Calculated properties

With DFT-HSE06, we obtain for Nb_i in Ba3Nb2O2(PO4)4 [P-1] a trap level E_t − E_v (5+/4+) of 1.84 eV, a trap depth E_c − E_t (5+/4+) of 3.05 eV, a trap level E_t − E_v (4+/3+) of 2.45 eV, a trap depth E_c − E_t (4+/3+) of 2.44 eV, a trap level E_t − E_v (3+/2+) of 2.97 eV and a trap depth E_c − E_t (3+/2+) of 1.92 eV.
With DFT-HSE06, we obtain for Si_Ge in BaGeSiS4 [P21/m] (remark: further charges may be stable) a trap level E_t − E_v (2+/0) of 1.19 eV and a trap depth E_c − E_t (2+/0) of 2.21 eV.
Calculations on Al_Be in Cd4BeS5 [I-4] with r²SCAN with HSE06 band edges yield a trap level E_t − E_v (+/0) of 2.56 eV and a trap depth E_c − E_t (+/0) of 0.03 eV.
With DFT-r2SCAN, we obtain for the (Ca_Hf + Al_Hf) complex in m-HfO2 (remark: the host may rearrange around Al_Hf–Ca_Hf(-1)) a trap level E_t − E_v (−/3−) of 1.06 eV.
With DD-RSH-CAM, we obtain for H_i in Pa3Rh3Sb4 [I-43d] a trap level E_t − E_v (+/0) of 0.25 eV and a trap depth E_c − E_t (+/0) of 0.48 eV.
With r²SCAN+rVV10 with HSE06 band edges, we obtain for Pb_Te in B1 PbTe a trap level E_t − E_v (+/−) of 0.47 eV, a trap depth E_c − E_t (+/−) of 0.67 eV, a trap level E_t − E_v (−/2−) of 0.48 eV and a trap depth E_c − E_t (−/2−) of 0.67 eV.
With r²SCAN with HSE06 band edges, we obtain for N_S in Cu2CdSnSe2S2 [Fmm2] a trap level E_t − E_v (0/−) of 0.05 eV and a trap depth E_c − E_t (0/−) of 0.81 eV.
With r²SCAN with HSE06 band edges, we obtain for Zr_i in Zr2N2Se [P63/mmc] (remark: further charges may be stable) a trap level E_t − E_v (4+/3+) of 0.44 eV, a trap depth E_c − E_t (4+/3+) of 0.71 eV, a trap level E_t − E_v (3+/2+) of 0.78 eV and a trap depth E_c − E_t (3+/2+) of 0.38 eV.